First-principles data

Task: estimate the r²SCAN result for an additional H atom in a-W4N (in one cell, at the highest saddle of the easiest endless path, with nearby atoms W 1.76, W 1.77, W 1.79 Å away) (remark: a learned potential made the glass).
Answer: imaginary vibrational wavenumber of the hydrogen atom in a frozen host matrix, lowest of three modes 805 cm-1, middle of the three H normal-mode frequencies in a rigid host 1774 cm-1 and highest of the three H vibrational frequencies with host atoms fixed 2028 cm-1